Simulation summary

When C5H16Cl2MgO9P2 (space group P-1) is calculated with r²SCAN+rVV10, the hole mass (at 8° from c) is 10 m_e and the hole mass (at 16° from the normal to the ac plane) is 35 m_e.
When K3Pm2Se6Tm (space group C2/m) is calculated with r²SCAN+rVV10 shifted to the HSE06 gap (remark: 4f levels left out), the onset of direct absorption at 1 per μm is 3.38 eV, the calculated onset above band gap is 0.71 eV, the onset of direct absorption at 10 per μm is 3.50 eV, the direct absorption at 589 nm is 0.00 per μm and the efficiency of an ideal solar cell 0.5 μm thick by direct absorption is 1.5 %.
We ran DFT (r2SCAN) on C4Nb2ScTa (space group P2/m) and found that its states at the Fermi level is 0.29 per eV per atom.
We ran DFT (r2SCAN) on AsCdCsO4 (space group R-3) and found that its electron effective mass is 0.45 electron masses.
We ran DFT (r2SCAN) on Ca10InNb5O24 (space group P1) and found that its field gradient Vzz (In) is -2.41 ×10²¹ V/m², its field gradient's asymmetry (In) is 0.66, its quadrupole coupling size (In) is 44.9 MHz and its highest NQR line (In) is 7.22 MHz.
We ran DFT (r2SCAN) on TiNb2 (space group C2/m) and found that its colour CIELAB (L*) is 81, its colour CIELAB (a*) is 1, its colour CIELAB (b*) is 4 and its colour CIELAB (C*) is 4.
We ran r²SCAN+U on KNiO8Os2 (space group C2/m) and found that its nearest neighbours (Os–O) is 1.76 Å, its nearest neighbours (Ni–O) is 1.95 Å and its nearest neighbours (K–O) is 2.63 Å.
When CeCuF8Na2 (space group P-1) is calculated with DFT (r2SCAN), the energy above hull is 36 meV/atom, the cohesive energy is 4.54 eV/atom and the density is 4.15 g/cm³.
When AuBiCa (space group P6_3mc) is calculated with r²SCAN+rVV10, the mean Bader basin volume (Ca) is 14.5 Å³, the mean Bader basin volume (Au) is 29.6 Å³ and the mean Bader basin volume (Bi) is 33.0 Å³.
When Ca4CuP3 (space group P6_3/mmc) is calculated with DFT (r2SCAN), the nearest neighbours (Cu–P) is 2.51 Å and the nearest neighbours (Ca–P) is 2.69 Å.
When C16H16O5 (space group C2) is calculated with r²SCAN+rVV10, the formation energy is -0.26 eV per atom.
When Au2Ca2La (space group P4/mbm) is calculated with DFT (r2SCAN), the states at the Fermi level is 0.71 per eV per atom.